## InTe, 2D sheet
DFT-PBEsol results
conduction band minimum below the vacuum level: 3.83 eV

## ordered Sn0.5Si0.5O2 (space group Cmmm), (0 1 0)-oriented surface, 6.4 Å film
PBE0@PBE results
conduction band minimum below the vacuum level: 5.02 eV

## CdHgSTe (space group R3m), (11-20)-oriented surface, 6.5 Å film
DFT-PBEsol results
conduction band minimum below the vacuum level: 4.38 eV

## SnGeSb2Te5 (space group Cm), (010) surface, 6.2 Å film
hybrid DFT (HSE06) results
conduction band minimum below the vacuum level: 3.66 eV

## ordered Si0.5Ge0.25Sn0.25 (space group P3m1), (11-20)-oriented surface, 8.2 Å film, hydrogen-capped
rVV10 results
conduction band minimum below the vacuum level: 3.50 eV

## Sn3GeSe4 (space group Cm), sheet, 2 layers
r²SCAN+rVV10 results
remark: doubtful
conduction band minimum below the vacuum level: 3.71 eV

## CsCNO (space group Pnma), (1 0 0)-oriented surface, 11.7 Å film
DFT-PBE results
conduction band minimum below the vacuum level: 1.41 eV

## CdZnSSe (space group R3m), (11-20) surface, 6.1 Å film
DFT-PBEsol results
conduction band minimum below the vacuum level: 3.96 eV